| Compound | Symmetry | Case | Method | Result |
|---|---|---|---|---|
| Pb2STe | C2/m | (010) surface, 17.6 Å film | PET-OMAD-S (machine-learned potential) | surface energy 0.3 J/m2 |
| C15b Laves phase MgCu<sub>4</sub>Sn | - | neutral Sn antisite on the Cu site, 24-atom host supercell | PBEsol | mean outward shift of the defect site's first shell of neighbours 0.069 Å; largest shift of a host atom 0.156 Å |